Calculated properties

compound	space group	system	functional	remark	ΔE_sub [eV]
zirconium trisulfide	P2₁/m	Ge_{S} (site 2 of 3), 1/24 substitution	MS-PBEl	doubtful: it includes the strain energy of another functional's geometry	2.34